4H-SiC(0001), otherwise H-terminated, reaction Si2H6(g) → SiH3* + SiH3* (dissociative adsorption) at two neighbouring top atoms (bare Si and bare Si), in-plane supercell area 0.98 nm²
functional: r2SCAN+rVV10
minimum length of the two newly formed Si-Si bonds in the product state: 2.40 Å
product r(Si–Si), max of 2 new bonds: 2.40 Å